- zinc-blende AlP [F-43m], Sn on Al's site: HSE nearest-neighbour Sn–P distance, charge state +1 2.48 angstrom, off-center distance of the Sn dopant, charge state +1 0.03 angstrom